First-principles data

| compound | space group | case | method | remark | energy of substitution [eV] |
|---|---|---|---|---|---|
| TiRuRhAl | F-43m | Si incorporated on the Al sublattice (SiAl), 1 of 8 replaced | mBEEF | doubtful: it includes the strain energy of another functional's geometry | 0.8 |
| Pd2B | Pnnm | Zn incorporated on the Pd sublattice (ZnPd), 1 of 16 replaced | SevenNet-l3i5 (machine-learned potential) | - | 0.6 |
| β-Li3TaO4 | C2/c | V substituting for Ta, 1 in 4 | r²SCAN+D3(BJ)-ATM | - | 2.0 |
| SrMnF5 | C2/c | O substituting for F (site 1 of 3), 1 in 20 | r²SCAN+rVV10 | not the ground state; doubtful: it includes the strain energy of another functional's geometry | 2.1 |